When HfZr2TiO8 (space group Pm) (+1% strain applied along the [001] axis) is calculated with GGA-PBEsol, the distance from O to its farthest first-shell neighbor is 2.172 angstrom and the strain averaged over the two transverse directions is -0.423 %.